At the DFT-LDA level, Na$_{2}$H$_{2}$OSe in #6 shows a shortest H–neighbor distance in the first coordination shell of 0.978 Å and a longest H bond length in the first coordination shell of 1.498 Å.
At the PBE+D3(BJ) level, ordered Mg$_{0.5}$Zn$_{0.5}$H$_{2}$O$_{2}$ in #10 (remark: doubtful) shows a shortest H–neighbor distance in the first coordination shell of 0.973 Å and a longest H bond length in the first coordination shell of 0.973 Å.
According to DFT (PBE), ordered K$_{0.5}$Li$_{0.5}$HO in #6 has a shortest H–neighbor distance in the first coordination shell of 0.969 Å and a longest H bond length in the first coordination shell of 0.973 Å.